Calculated properties

Formula & Space group & Method & Remark & Result & lab value \\
\hline
Fm-3m LiH(100) on F-43m InP(110) & - & r2SCAN+rVV10 with HSE06 band edges & - & valence offset (film less substrate) -1.49 eV; conduction offset (film less substrate) 1.09 eV & - \\
Al5 Nb1 Ti2 & I4/mmm, #139 & DFT (r2SCAN) & - & shear modulus 83 GPa; Young's modulus 204 GPa & - \\
Fm-3m TiN(100) on F-43m ZnTe(100) & - & r2SCAN+rVV10 & this method failed a lab check: work of separation & work of separation 0.904 J/m² & - \\
monoclinic Al$_{2}$O$_{3}$ (100) contacted by Au (100) & - & r2SCAN+rVV10 with HSE06 band edges & this method failed a lab check: a barrier's change between two metals on one substrate & electron barrier 2.87 eV; hole barrier 3.77 eV & Au on Al2O3 (amorphous): Schottky barrier for electrons 4.1 eV (ALD film on (100) Si, not crystallized, internal photoemission) \\